First-principles data

[HSE06 ΔSCF on r²SCAN+rVV10 geometries] hydroxylated monoclinic ZrO2 (-111) facet with 4.5 μ-OH groups per nm², surface Zr atom (bonded to 6 O, and to As of the adsorbate; 1.6 Å below the adsorbate-free surface's top heavy atom) beside intact adsorbed AsH3, coverage 0.75 × 10¹⁴ cm⁻² (remark: its lab check passed, but had no case like this; less sure for a transition metal in a compound): Zr 3d5/2 binding energy shift relative to the substrate peak = -0.28 eV
[HSE06 ΔSCF on r²SCAN+rVV10 geometries] hydroxylated (111) surface of bixbyite-type In2O3 with a bridging OH coverage of 3.4 nm⁻², Zr atom (in C9H17N2Zr; bonded to 2 N and 5 C, and to O of the surface) of the adsorbed product of the step O-H* + ZrCp(NMe2)3 → O-Zr(C5H5)(NMe2)2* + HNMe2, coverage 0.56 × 10¹⁴ cm⁻² (remark: not checked against measurements; the product may have lower forms; less sure for a transition metal in a compound): Zr 3d5/2 core-level binding-energy shift relative to Zr bonded to 3 N and 5 C in gaseous ZrCp(NMe2)3 = 0.00 eV